Calculated properties

A neutral Nb-on-W antisite (site 3 of 3) in NbW3S3Se5 in P3m1 (36 atoms per supercell, pure elements as reference) was studied in PET-OMAD-S (machine-learned potential) (remark: doubtful: it includes the strain energy of another functional's geometry), where its formation energy equals -1.05 eV.
A neutral Zr-on-Co antisite in Zr3Co2In3 in P31m (24 atoms per supercell, pure elements as reference) was studied in PBEsol, where its formation energy equals 2.42 eV.
A neutral Ge vacancy in NaGaGeO4 in I-4 (35-atom cell, from the pure elements) was studied in r²SCAN+D3(BJ), where its formation energy equals 11.67 eV.
Within PET-MAD-S 1.6 (machine-learned potential), a neutral In monovacancy in Sc4InBiN2 in P-6m2 (32 atoms per supercell, pure elements as reference) is found to have a formation energy of 2.22 eV.
Within rev-vdW-DF2, a neutral B vacancy in Nb5B2As in Fmmm (32-atom cell, from the pure elements) (remark: doubtful: it includes the strain energy of another functional's geometry) is found to have a formation energy of 3.22 eV.
Within mBEEF, a neutral N vacancy (site 3 of 6) in Y2Sc3AlN6 in Pm (24-atom cell, from the pure elements) (remark: doubtful: it includes the strain energy of another functional's geometry) is found to have a formation energy of 3.76 eV.
Neutral interstitial Pb in Pb2HfTiO6 in Cm (30 atoms per supercell, pure elements as reference) was studied in r²SCAN+rVV10 (remark: doubtful: the cell, or its vacuum, may be too small for this result), where its formation energy equals 6.84 eV.
Within r2SCAN, a neutral N interstitial in Fe7Pt in Im-3m (32-atom cell, Pt-rich) is found to have a formation energy of 0.52 eV.
A neutral Nb monovacancy in Ba2BiNbO6 in I4/m (40 atoms per supercell, pure elements as reference) was studied in MACE-MPA-0 (machine-learned potential), where its formation energy equals 10.18 eV.
Within r2SCAN, a neutral Ga monovacancy (site 2 of 6) in Ga6Al2As3Sb5 in Pm (32 atoms per supercell, pure elements as reference) (remark: doubtful: it includes the strain energy of another functional's geometry) is found to have a formation energy of 2.46 eV.
A neutral Sb-on-In antisite in Au2AgInSb in P3m1 (30 atoms per supercell, pure elements as reference) was studied in OFR2 (remark: doubtful: it includes the strain energy of another functional's geometry), where its formation energy equals 0.53 eV.
A neutral In monovacancy (next to 1 Ge and 2 In) in Ba3In4Ge2 in C2/m (27 atoms per supercell, pure elements as reference) was studied in HSE06 (remark: doubtful: it includes the strain energy of another functional's geometry), where its formation energy equals 1.21 eV.
Within PBEsol, a neutral Se monovacancy (site 4 of 7) in Mg2Cd4ZnSe7 in R3m (42 atoms per supercell, pure elements as reference) is found to have a formation energy of 2.82 eV.
A neutral Pd monovacancy in PdAu3 in Pmm2 (32-atom simulation cell, Au-rich chemical potentials) was studied in PBEsol, where its formation energy equals 0.86 eV.
A neutral Al monovacancy in W5MoAl2 in P-4m2 (32 atoms per supercell, pure elements as reference) was studied in BEEF-vdW (remark: doubtful: it includes the strain energy of another functional's geometry), where its formation energy equals 3.61 eV.
Within HSE06, a neutral La monovacancy in La2Rh3AuGa4 in P-4m2 (30 atoms per supercell, pure elements as reference) (remark: doubtful: it includes the strain energy of another functional's geometry) is found to have a formation energy of 3.99 eV.